DFT results

r2SCAN-D4/SMD//B3LYP-D4 gives hydrolysis of the Si–O bond in the SiO2 cluster model Si(OH)3-OSi(OSiH3)3 by H2O in aqueous solution (microsolvated by 3 additional waters, in pure water, associative channel, not the lowest located) (remark: this method missed its lab check) an activation free energy at 25 °C (largest rise from the reactants or any earlier minimum) of 68.6 kJ mol⁻¹.

ωB97M-V/SMD//B3LYP-D4 gives the combined attack of HF and H3O⁺ on a Ge(OH)3-SiH3 cluster representing SiGe with Ge–Si bond rupture in aqueous medium (3 extra explicit H2O, [preassociated etchant] = 1 M, associative alternative to the lowest-energy path found) (remark: this method missed its lab check; ωB97M-V's barriers for Ge and SiGe are far above those from measured etch rates) an activation free energy at 25 °C (largest rise from the reactants or any earlier minimum) of 196.8 kJ mol⁻¹.

ωB97M-V/C-PCM//B3LYP-D4 predicts that H3PO4-assisted hydrolysis of the Si–O bond in the silicon oxynitride cluster model Si(OH)3-OSi(NH2)3 in aqueous solution (1 M etchant, 3 more waters treated explicitly, associative channel) (remark: this method missed its lab check) has an activation free energy at 25 °C (largest rise from the reactants or any earlier minimum) of 95.9 kJ mol⁻¹ and a log10 k (Eyring, per bond, k in s⁻¹, 25 °C, 1 M etchant) of -4.0.

r2SCAN-D4/SMD//B3LYP-D4 gives Si–O bond scission in Si(CH3)F2–OSiH3 (low-k SiCOH cluster model) by HF together with H3O⁺ in water (3 additional explicit water molecules, 1 M preassociated etchant, associative pathway) (remark: this method missed its lab check) an activation free energy at 25 °C (largest rise from the reactants or any earlier minimum) of 63.9 kJ mol⁻¹ and a log10 of the reaction rate per bond in 1/s from the Eyring equation at 25 °C with the preassociated etchant complex at 1 M of 1.6.